Computed values

Within r²SCAN+rVV10//rev-vdW-DF2, the reaction Ru(dmbd)* + O* → Ru(CH3C(CH2)C(CH2)CH2)* + OH* on Ru(10-15) (dmbd: 2,3-dimethylbutadiene) (remark: the same calculation in rev-vdW-DF2 missed its lab check) is found to have a barrier height from the separately adsorbed reactants of 1.52 eV.

iPrOH adsorbed on fluorinated monoclinic HfO2(-111), with 18.3 F per nm² (associative (non-dissociative) adsorption at 0.76 nm⁻²) was studied in RPBE-D3//r²SCAN+rVV10 (remark: not checked against measurements; the surface is metastable, as it has a lower form; a bond of the surface opens), where its adsorption energy E_ads (negative = exothermic) equals -1.05 eV.

Within r²SCAN on r²SCAN+rVV10 geometries, a C atom (bonded to 3 H and N; one of 10 alike) of intact adsorbed Ta(NMe2)5 on Si(100)-(2×1) with every dimer capped by one OH and one H, the OH groups aligned on one side of the row (coverage 0.85 × 10¹⁴ cm⁻²) is found to have an initial-state Bader charge of C (no core hole) of 0.52 e, a C Bader charge (core-hole state, incl. hole charge) of -0.75 e, a screening electrons gained by the adsorbate with the core hole (Bader count, which overstates charge transfer) of 0.10 and a spread of the C 1s initial-state shifts across like atoms (highest minus lowest) of 0.57 eV.

Ta3O8 (Pmma) was studied in optB88-vdW//rev-vdW-DF2 (remark: not checked against measurements; open d shells are described poorly without a U), where its Gibbs free energy of formation at 200 °C from solid Ta and O₂ gas at 1 bar (harmonic approximation) equals -2.567 eV/atom, its Gibbs free energy of formation at 300 °C from solid Ta and O₂ gas at 1 bar (harmonic approximation) equals -2.504 eV/atom and its Gibbs free energy of formation at 400 °C from solid Ta and O₂ gas at 1 bar (harmonic approximation) equals -2.441 eV/atom.

Within r²SCAN, the 96 O atoms in reduced-density amorphous InGaZnO₄ (ρ = 4.75 g cm⁻³) (pristine, quenched model 3) (remark: not checked against measurements; a learned potential made the glass) is found to have a mean O 1s core-level binding-energy shift in the initial-state approximation for the 4 sites coordinated by 2 In and 2 Zn, referenced to the mean of all O sites of -0.07 eV, an initial-state O 1s core-level shift (CLS) from the mean binding energy of all O sites, averaged over the 5 with 3 In nearest neighbours of -0.45 eV, a mean O 1s core-level binding-energy shift in the initial-state approximation for the 3 sites coordinated by 3 In and 1 Zn, referenced to the mean of all O sites of 0.02 eV, a mean O 1s core-level binding-energy shift in the initial-state approximation for the 15 sites coordinated by 1 In and 2 Ga, referenced to the mean of all O sites of 0.19 eV, an avg. O 1s ΔBE vs. overall mean (initial state, 14 sites bonded to 1 In + 1 Ga + 1 Zn) of -0.09 eV and an avg. O 1s ΔBE vs. overall mean (initial state, 3 sites bonded to 1 In + 1 Ga + 2 Zn) of 0.57 eV.

Sc6Pb5 (Ibam) (r2SCAN structure, axes c < a < b) was studied in r²SCAN, where its ballistic-limit conductance per cross-sectional area, current crossing the (001) plane equals 0.168 ×10¹⁵ S/m², its ballistic-limit conductance per cross-sectional area, current crossing the (100) plane equals 0.172 ×10¹⁵ S/m², its ballistic-limit conductance per cross-sectional area, current crossing the (010) plane equals 0.165 ×10¹⁵ S/m², its ballistic-limit conductance per cross-sectional area, current crossing the (110) plane equals 0.177 ×10¹⁵ S/m², its ballistic-limit conductance per cross-sectional area, current crossing the (101) plane equals 0.174 ×10¹⁵ S/m² and its ballistic-limit conductance per cross-sectional area, current crossing the (011) plane equals 0.174 ×10¹⁵ S/m².

The reaction Ru(tmm)(CO)3 → Ru(tmm)(CO)2* + CO (Ru(tmm)(CO)3 = tricarbonyl(trimethylenemethane)ruthenium) at a full inhibitor layer of trimethoxy(propyl)silane (bound by Si(nPr)(OMe)3 + H* → SiC5H13O2* + CH4O; 1.8 per nm²) on O-terminated TiN(111) with 1 ML O on the sites of the next N layer and H on 1/3 of the O atoms (1.62 nm² supercell) was studied in optB88-vdW//r²SCAN+rVV10 (remark: not checked against measurements; the separated products may be too high), where its E(separated products) − E(separated reactants) equals 1.40 eV.

Within ωB97M-V/SMD//B3LYP-D4, Si(SiH₃)₃-F + OH⁻ (Si-F cleavage in water, cluster model of halogen-etched Si) (1 further explicit water, etchant at 1 mol/L, associative path) (remark: this method missed its lab check; with so few waters the separated reactants lie too high, so the etchant seems too reactive) is found to have an Eel(reactant complex) − Eel(separated reactants) of -15.8 kJ/mol, a ΔEel(separated reactants → intermediate adduct) of -97.7 kJ/mol, an Eel(TS2, Si–F cleavage) − Eel(separated reactants) of -92.5 kJ/mol and an E_elec(PC) rel. to isolated reactants of -100.3 kJ/mol.

A Ga atom (bonded to 4 O; 3.80 Å from the defect) at interstitial H (charge -1; as H on metal; nearest metals Ga at 1.7 Å, Ga at 1.8 Å, Ga at 2.6 Å, Ga at 3.2 Å and Ga at 3.4 Å) in amorphous Ga₂O₃ was studied in LAK on r²SCAN geometries (remark: such values missed their lab check; a learned potential made the glass; usually not the lowest form at this charge), where its ⁷¹Ga quadrupole coupling C_Q (eQV_zz/h) equals -20.1 MHz.

NH3 adsorbed on 4H-SiC(0001), with one OH on each top Si atom (coverage 1.02 per nm², intact) was studied in rev-vdW-DF2//r²SCAN+rVV10 (remark: not checked against measurements; an idealized termination), where its adsorption energy E_ads (negative = exothermic) equals -0.44 eV.

The reaction N-SiCl3* + N2H4 → N-SiCl2(NHNH2)* + HCl (co-reactant's ligand exchange; following N-H* + SiCl4 → N-SiCl3* + HCl; the grafted Si is bonded to one NH of the surface) on β-Si3N4(0001) with 6.0 NH2 and 6.0 NH per nm² (1.50 nm² cell) was studied in ωB97M-V//r²SCAN+rVV10 (remark: not checked against measurements), where its ΔE_ads before reaction (negative if bound) equals -0.60 eV and its energy of reaction from isolated reactants to isolated products, at the best site identified equals 0.11 eV.

Within HSE06 on r²SCAN geometries, a Zn atom (neighbours O at 1.99, 1.99, 1.99 and 2.01 Å; nearest metal Zn at 2.86 Å; 3.8 Å from the defect) at an O vacancy (charge +1; the missing O was bonded to 2 Ga and 1 Zn; nearest metals Ga at 1.6 Å, Ga at 1.9 Å, Zn at 2.1 Å, Zn at 3.8 Å and Ga at 3.8 Å) in amorphous In-Ga-Zn-O (In:Ga:Zn = 1:3:2) (remark: a learned potential made the glass; this form is never the stable one in HSE06) is found to have a s-like net spin within the atom's PAW radius of 0.004 electrons, a p contribution to the atom's net spin in its projector augmented-wave (PAW) sphere of 0.005 electrons and a d spin density integrated over the atom's PAW sphere of 0.002 electrons.

the D022 Al3Ti(112) / 4 atomic planes of hcp Ru(0001) / D022 Al3Ti(112) junction (listed from the bottom up, matched at 3:13:3 surface cells, strained by up to 2.6%, each crystal's close-packed rows turned from the last one's by 19° then 19°, the two leads twinned) was studied in r²SCAN (remark: this method missed its lab check; an idealized interface; it has moments that may be an artifact), where its work of adhesion (W_adh) of the upper Al₃Ti to the Ru interlayer equals 4.10 J/m².

Within rev-vdW-DF2, the reaction Ta(NH2)(HI)* → Ta(NH2)* + HI* on N-terminated ε-TaN(10-11) is found to have a breaking Ta-I bond distance at the TS of 3.12 Å, a transition-state imaginary-mode wavenumber with immobile slab atoms, sign dropped of 22 cm^-1, a net QTAIM charge on the adsorbate in the transition state of 0.63 e and a ZPE correction to Ea,fwd of -0.06 eV.

Within vdW-DF2, AlMe2Cl on clean NiAl(110) (associative (non-dissociative) adsorption at 1.08 nm⁻²) (remark: the same calculation in r2SCAN+rVV10 missed its lab check) is found to have an Ead with ½ E([AlMe2Cl]2) as the gas-phase reference of -0.10 eV.

Within LAK on r²SCAN geometries, InGaZnO4 (R3m) with Sn on 4% of the In sites (4.9×10²⁰ cm⁻³) (crystal with Ga and Zn in separate layers, periodic array of neutral dopants, at the undoped r2SCAN lattice, no spin-orbit coupling) (remark: not checked against measurements) is found to have a band velocity renormalization v/v_undoped at the Fermi surface (corrected for Brillouin-zone folding) of 0.99, an unfolded spectral weight at the Fermi level of 99 %, a projection of the band onto Sn atoms at the Fermi surface of 1.9 % and a replaced-atom character of the undoped band at the Fermi surface of 1.1 %.